Computed values

Q: What does HSE06 give for chromium boride (CrB4) in Immm?
A: The lowest ω_opt(Γ) (< 0 if imaginary) is 384.6 cm⁻¹.